Computed values

orthorhombic Ca3OZn (Cmcm), (100) surface; r²SCAN; work function φ: 2.85 eV
monoclinic Fe13Ge2 (C2/m), (010) surface; r²SCAN; work function φ: 4.70 eV
monoclinic Ge3NiTh (P2/m), (11-1) surface, NSP calculation; r²SCAN; work function φ: 3.76 eV
Ti4Ir3 (I4/mmm), (110) surface; r²SCAN; work function φ: 4.10 eV
ThCr2Si2-type As2Ni2Sm, (102) surface, NSP calculation; r²SCAN; work function φ: 4.30 eV
rhombohedral N4Sc3Zr2 (R-3m), (10-14) surface; r²SCAN; work function φ: 2.64 eV
monoclinic Nb2O6Sc (P2_1/c), (010) surface; r²SCAN; work function φ: 4.41 eV
orthorhombic AlMgSi (Pnma), (101) surface; r²SCAN; work function φ: 3.72 eV
V5C2 (C2/m), (021) surface; r²SCAN; work function φ: 3.55 eV
trigonal Hf2N3Sc (P-3m1), (10-13) surface; r²SCAN+rVV10; work function φ: 2.76 eV
L10 MnPt, (101) surface; r²SCAN; work function φ: 4.92 eV
Er3Co2Ge4 (C2/m), (100) surface; r²SCAN; work function φ: 3.11 eV